| Crystal | Space group | System | Method | Remark | Result | lab value |
|---|---|---|---|---|---|---|
| MnUO4 | Imma | - | r2SCAN+U | - | net magnetic moment μ 0.8 μ_B/atom | - |
| orthorhombic Sr$_{2}$IrO$_{5}$ | Pnma | - | r2SCAN+rVV10 | - | bulk modulus K 106 GPa | - |
| hexagonal HfFeGe | P$\bar{6}$2m | - | DFT (r2SCAN) | - | rigidity modulus 85 GPa; Young's modulus 213 GPa | - |
| trigonal CaBe$_{2}$P$_{2}$ | P$\bar{3}$m1 | - | hybrid DFT (HSE06) | - | calculated bandgap energy 1.4 eV | - |
| trigonal TiMnFe$_{4}$ | P$\bar{3}$m1 | (12$\bar{3}$2) facet | DFT (r2SCAN) | - | vacuum work function 3.9 eV | - |
| Sc2OS2 | C2/m | - | diffusion Monte Carlo on cohesion (with LDA's fixed nodes, against r2SCAN) | - | cohesive energy correction ΔE$_{coh}$ from diffusion quantum Monte Carlo -0.16 eV atom⁻¹ | - |
| orthorhombic Fe$_{3}$Al$_{2}$Si$_{4}$ | Cmcm | - | DFT (r2SCAN) | - | rigidity modulus 125 GPa; Young's modulus 308 GPa | - |
| orthorhombic Na$_{4}$AgCl$_{5}$ | Immm | - | hybrid DFT (HSE06) | - | calculated minimum direct band gap 4.73 eV; calculated band gap in the presence of spin-orbit coupling 4.26 eV | - |
| tetragonal NiGa$_{2}$ | I4/mmm | (103) facet, spin-restricted | r2SCAN+rVV10 | - | vacuum work function 4.5 eV | - |
| orthorhombic AlSbSe$_{3}$ | Cmc2$_{1}$ | - | HSE06+D3 | - | net magnetic moment μ 0.0 μ_B/atom | - |
| tetragonal TlAg$_{2}$GaSe$_{4}$ | I$\bar{4}$ | - | r2SCAN+rVV10, harmonic | - | softest optical mode frequency at the Γ point (r2SCAN, negative for an unstable mode) 17 cm-1; highest zone-centre mode frequency from r²SCAN, neglecting LO–TO splitting 239 cm-1; softest cell-doubling zone-boundary phonon in r2SCAN (imaginary frequencies given as negative) 18 cm-1; largest imaginary phonon frequency (r2SCAN, given as negative, 0 if none) 0 cm-1; r²SCAN maximum phonon frequency ω$_{max}$ 248 cm-1; average phonon frequency (r2SCAN) 123 cm-1 | - |
| NaCl-type GaN | - | (311) facet | DFT (r2SCAN) | - | specific surface energy 1.4 J/m2 | - |
| Fe6Zn5 | C2/m | - | DFT (r2SCAN) | - | volumetric mass density 7.69 g/cm3; decomposition energy (negative if stable) 116 meV per atom; cohesive energy E$_{c}$ 3.12 eV atom⁻¹; DOS(E$_{F}$) 0.55 per eV per atom | - |
| scheelite-type ZrGeO$_{4}$ | - | - | hybrid DFT (HSE06) | - | calculated minimum direct band gap 5.93 eV | - |
| AgI | F-43m | - | AFQMC on cohesion (with the RPA's size correction) | - | E$_{coh}$ (AFQMC) 2.487 eV atom⁻¹; fraction of the cohesive energy due to electron correlation 44 % | AgI (phase not stated): cohesive energy 109 kcal/mol (four-coordinate structure) |
| rhombohedral Mn$_{3}$CoSi$_{4}$ | R3 | - | DFT (r2SCAN) | - | volumetric mass density 6.07 g/cm3; decomposition energy (negative if stable) 47 meV per atom; cohesive energy E$_{c}$ 4.46 eV atom⁻¹; DOS(E$_{F}$) 0.37 per eV per atom | - |
| TlGaSe2 | I4/mcm | - | r2SCAN+rVV10 | - | ΔE$_{f}$ -0.7 eV atom⁻¹ | - |
| As2TeS2 | C2/m | - | rev-vdW-DF2 | - | interchain binding energy 385 meV/Å; single-chain energy per unit length above the bulk ground state 433 meV/Å | - |
| rhombohedral TlCrS$_{2}$ | R3m | - | DFT (r2SCAN) | the magnetic order is undecided | net magnetic moment μ 0.8 μ_B/atom | TlCrS2 (phase not stated): saturation moment per atom 0.497 μB (powder, 3 K) |
| tetragonal NiRh$_{3}$ | I4/mmm | - | DFT (r2SCAN) | - | ΔE$_{f}$ 0.0 eV atom⁻¹ | - |
| Er2Co2Al | Immm | - | DFT (r2SCAN) | 4f moments left out | highest magnetic moment on any atom 1.10 μ_B; net magnetization 0.00 T; magnitude of the spin polarization at the Fermi level 0.00 %; energy gain of the FM state over the most stable alternative spin configuration -16 meV per magnetic atom | - |
| Ba2PCl | R-3m | - | DFT (r2SCAN) | - | bulk modulus K 30 GPa | - |
| monoclinic Ag$_{3}$F$_{5}$ | C2/m | - | DFT (r2SCAN) | - | ΔE$_{f}$ -1.3 eV atom⁻¹ | - |
| tetragonal SrV$_{4}$O$_{9}$ | P4/n | - | PBEsol+DMFT at 600 K, paramagnetic | - | largest single-axis instantaneous local moment from dynamical mean-field theory 1.60 μ_B; largest long-lived local moment along one axis in paramagnetic DMFT 1.02 μ_B; DMFT band gap in the paramagnetic phase 1.45 eV | - |
| TiTa5C3 | C2/m | - | r2SCAN+DMFT at 600 K with a fixed double counting | - | proportion of states on the magnetic ions at the poorer edge of the DMFT band gap, defined as 0 if the gap is absent or set by a broad band 0.00 % | - |
| CaAg2Se2 | P-3m1 | - | DFT (r2SCAN) | - | bulk modulus K 57 GPa | - |
| orthorhombic BaPtAs$_{2}$ | Cmcm | (131) facet | r2SCAN+rVV10 | - | vacuum work function 3.6 eV | - |
| cubic LiRhAl$_{2}$ | Fm$\bar{3}$m | - | DFT (r2SCAN) | - | net magnetic moment μ 0.0 μ_B/atom | - |
| hexagonal LaTh$_{2}$Si$_{6}$ | P6/mmm | (11$\bar{2}$0) facet | DFT (r2SCAN) | - | specific surface energy 0.9 J/m2 | - |
| hexagonal Hf$_{5}$CuSn$_{3}$ | P6$_{3}$/mcm | (11$\bar{2}$2) facet | DFT-PBEsol | - | specific surface energy 1.7 J/m2 | - |
| tetragonal Li$_{2}$AgAsS$_{4}$ | I$\bar{4}$2m | (101) facet | DFT (r2SCAN) | may be polar | specific surface energy 0.6 J/m2 | - |
| orthorhombic As$_{2}$TeSe$_{2}$ | Pmn2$_{1}$ | - | the RPA on formation and cohesion (on r2SCAN's orbitals) | from grey As | E$_{f}$ (RPA) -0.09 eV atom⁻¹ | - |